Calculations on Ag7AuSn2Sb2 (Fmm2) with r2SCAN meta-GGA yield a density of electronic states g(E) within roughly 0.4 eV on either side of the Fermi level of 0.306 states/eV per atom, a highest zone-center phonon frequency of the computed cell of 144.1 cm⁻¹ and a mixing energy relative to Ag4SnSb and Au4SnSb in the P4mm structure of -5.310 meV/atom.

With SCAN, we obtain for LiVOsSi (F-43m) a ΔEf of -0.56 eV atom⁻¹.

With rigid-ion Morse (force field), we obtain for Mg5ZnO6 (P4/mmm) (at 1.5 GPa) a mean atomic volume of 9.4 Å³ per atom.

With HSE06 hybrid DFT, we obtain for V2MoO8 (Cmm2) (-1% axial strain in the [100] direction) a computed energy band gap of 2.28 eV.

Calculations on In2Ga2SeS2Te (Cm) with HSE06+D3(BJ) yield a bulk modulus B of 35 GPa.

Calculations on CdHg2Zn2Se5 (R3m) with r2SCAN meta-GGA yield a hole effective mass mh* harmonically averaged over directions of 0.110 m₀.

With r2SCAN meta-GGA, we obtain for CuAgCdGeTe4 (I-4) a highest zone-center phonon frequency of the computed cell of 218.4 cm⁻¹ and a mixing energy relative to Cu2CdGeTe4 and Ag2CdGeTe4 in the I-42m structure of -0.504 meV/atom.

Calculations on Ba6In2ON (Fm-3m) with r2SCAN meta-GGA yield a ΔEf of -0.97 eV atom⁻¹.

With r2SCAN meta-GGA, we obtain for BaCuInSn2 (Imm2) an electron-phonon resistivity at 300 K of 27.2 micro-ohm cm.

Calculations on MgZnO2 (P4/nmm) with rigid-ion Morse (force field) yield a mean atomic volume of 9.3 Å³ per atom.

Calculations on Rb2MgH4 (I4/mmm) (at the lattice parameters of Cs2MgH4) with DD-RSH-CAM yield a computed energy band gap of 5.48 eV.

Calculations on FrGaS2 (C2/c) with HSE06 hybrid DFT yield an average electron effective mass of 0.28 m₀.

With rVV10, we obtain for MnSeTe (P3m1) a magnetic moment of 1.01 μB per atom.

Calculations on HfTiN2S (I4mm) (-0.5% biaxial strain in the (001) plane) with AM05 yield a mean atomic volume of 18.0 Å³ per atom.

Calculations on CdZn2Te3 (P3m1) with GGA-PBEsol (remark: without LO-TO splitting) yield a highest-frequency Γ mode without LO–TO splitting of 186 cm⁻¹.

Calculations on Na3PS3 (R3m) with r2SCAN meta-GGA yield a ΔEf of -1.01 eV atom⁻¹.

With GGA-PBEsol, we obtain for Zr2CdZn6 (P6/mmm) a ΔEf of -0.20 eV atom⁻¹.

With DFT-LDA, we obtain for Mg2Ga (P4/nmm) a density of electronic states g(E) within roughly 0.2 eV on either side of the Fermi level of 0.351 states/eV per atom.

With PET-OMat-S (machine-learned potential), we obtain for MgCd2Zn2Te5 (Imm2) a bulk modulus B of 37 GPa.

With SOGGA11, we obtain for Ag2PtCuAl2 (C2) a density of electronic states g(E) within roughly 0.2 eV on either side of the Fermi level of 0.363 states/eV per atom.

Calculations on Sc2In3AlN6 (C2/m) with GGA-PBEsol yield a bulk modulus B of 197 GPa.

Calculations on BeCu2GeSe4 (I-42m) with MS-PBEl yield a density of electronic states g(E) within roughly 0.2 eV on either side of the Fermi level of 0.048 states/eV per atom.

Calculations on Ca2H2BrI (P4mm) (at the lattice parameters of Sr2H2BrI) with r2SCAN+D3(BJ) (remark: without LO-TO splitting) yield a highest-frequency Γ mode without LO–TO splitting of 925 cm⁻¹.

Calculations on Ti2GaAl3 (Cmmm) with r2SCAN meta-GGA yield a computed energy band gap of 0.00 eV.